First-principles data

crystal; case; theory; remark; result
θ-CuAl2(001) slab with Al termination and a CH3CH(CH2)CH3 adsorbate layer; surface cell area 1.46 nm²; rev-vdW-DF2; not checked against measurements; "mean reaction energy per adsorbate for forming the adlayer from CH4(g) and H2(g), at 0.7 nm⁻² 1.96 eV; mean reaction energy per adsorbate for forming the adlayer from CH4(g) and H2(g), at 1.4 nm⁻² 1.93 eV; mean reaction energy per adsorbate for forming the adlayer from CH4(g) and H2(g), at 2.7 nm⁻² 1.88 eV"
EtCp-covered Mo(110); surface cell area 1.12 nm²; RPBE//rev-vdW-DF2; "not checked against measurements; at best metastable in rev-vdW-DF2; a forced packing, past saturation"; mean reaction energy per adsorbate for forming the adlayer from CH4(g) and H2(g), at 4.5 nm⁻² 8.65 eV
SiCl adlayer on the Ir(111) surface; surface cell area 1.03 nm²; r2SCAN+rVV10//rev-vdW-DF2; -; "average formation energy ΔE_form per adsorbed species at 7.8 adsorbates/nm², with gaseous SiH4, HCl and H2 as references -3.11 eV; average formation energy ΔE_form per adsorbed species at 8.7 adsorbates/nm², with gaseous SiH4, HCl and H2 as references -2.90 eV; average formation energy ΔE_form per adsorbed species at 9.7 adsorbates/nm², with gaseous SiH4, HCl and H2 as references -2.66 eV"
layer of Cl adatoms on the Al-terminated (100) surface of RuAl; surface cell area 1.07 nm²; RPBE//rev-vdW-DF2; "not checked against measurements; the surface itself rearranges; at best metastable in rev-vdW-DF2"; average formation energy per adsorbate at a coverage of 12.1 nm⁻², relative to gas-phase Cl2 -1.29 eV
BH adlayer on the Ru(0001) surface; surface cell area 1.02 nm²; rev-vdW-DF2; -; "mean reaction energy per adsorbate for forming the adlayer from BH3(g) and H2(g), at 1.0 nm⁻² -1.72 eV; mean reaction energy per adsorbate for forming the adlayer from BH3(g) and H2(g), at 5.9 nm⁻² -2.06 eV; mean reaction energy per adsorbate for forming the adlayer from BH3(g) and H2(g), at 11.8 nm⁻² -1.93 eV; mean reaction energy per adsorbate for forming the adlayer from BH3(g) and H2(g), at 15.7 nm⁻² -1.84 eV; mean reaction energy per adsorbate for forming the adlayer from BH3(g) and H2(g), at 16.7 nm⁻² -1.81 eV; mean reaction energy per adsorbate for forming the adlayer from BH3(g) and H2(g), at 17.7 nm⁻² -1.78 eV"
CH3O overlayer on NiSi(111) with both Ni and Si exposed; surface cell area 1.16 nm²; optB88-vdW//rev-vdW-DF2; "not checked against measurements; the surface itself rearranges"; average formation energy ΔE_form per adsorbed species at 8.6 adsorbates/nm², with gaseous CH4, H2O and H2 as references 0.04 eV
atomic chlorine overlayer on the cobalt (0001) surface; surface cell area 0.85 nm²; optB88-vdW//rev-vdW-DF2; not checked against measurements; "average formation energy per adsorbate at a coverage of 1.2 nm⁻², relative to gas-phase Cl2 -2.37 eV; average formation energy per adsorbate at a coverage of 2.4 nm⁻², relative to gas-phase Cl2 -2.36 eV; average formation energy per adsorbate at a coverage of 4.7 nm⁻², relative to gas-phase Cl2 -2.35 eV; average formation energy per adsorbate at a coverage of 5.9 nm⁻², relative to gas-phase Cl2 -2.32 eV; average formation energy per adsorbate at a coverage of 7.1 nm⁻², relative to gas-phase Cl2 -2.27 eV; average formation energy per adsorbate at a coverage of 8.2 nm⁻², relative to gas-phase Cl2 -2.20 eV"
atomic nitrogen overlayer on the platinum (111) surface; surface cell area 1.29 nm²; RPBE//rev-vdW-DF2; -; "average formation energy per adsorbate at a coverage of 11.7 nm⁻², relative to gas-phase N2 1.65 eV; average formation energy per adsorbate at a coverage of 14.8 nm⁻², relative to gas-phase N2 1.89 eV"